Simulation summary

WC run on TaNbNiAl [F4̄3m, cubic] finished: density of states within about 0.2 eV of the Fermi level = 1.485 states/eV per atom, mean Fermi velocity = 2.086 10⁵ m/s
SCAN+rVV10 run on PbSi₃ [Pmmn, orthorhombic], at the lattice parameters of SnSi₃ finished: density of states within about 0.2 eV of the Fermi level = 0.018 states/eV per atom
HSE06 run on Ga3In2 [R-3m] finished: density of states within about 0.2 eV of the Fermi level = 0.346 states/eV per atom
rSCAN run on HfScLiCuSn₄ [Pmm2, orthorhombic] finished: density of states within about 0.2 eV of the Fermi level = 0.457 states/eV per atom
LDA run on Nb₂CoAl₃ [R3̄m, rhombohedral] finished: density of states within about 0.2 eV of the Fermi level = 0.814 states/eV per atom
TM run on FeMo [P4/nmm] (remark: not the ground state) finished: density of states within about 0.2 eV of the Fermi level = 0.851 states/eV per atom, mean Fermi velocity = 3.167 10⁵ m/s, spin polarisation near the Fermi level = 27.11 %, largest spin moment on one atom = 2.332 μB
vdW-DF-cx run on Lu3As2Se [P-3m1] finished: density of states within about 0.2 eV of the Fermi level = 0.229 states/eV per atom
LDA run on MnP-type VS finished: density of states within about 0.2 eV of the Fermi level = 0.944 states/eV per atom